Calculated properties

Compound, Space group, System, Functional, Result
cubic In4AsN3, P-43m, -, GFN1-xTB (tight binding), bulk modulus 70 GPa
monoclinic CoS2O5, C2/c, -, r2SCAN meta-GGA, largest spin moment on one atom 2.730 μB
B3 ZnO, -, uniaxially strained by -3% along [111], PET-OMat-S (machine-learned potential), "energy relative to the unstrained cell 5.582 meV/atom; uniaxial stress, positive in tension -4.729 GPa"
AuPdSn2, P-3m1, -, GGA-PBE, volume 22.0 Å³/atom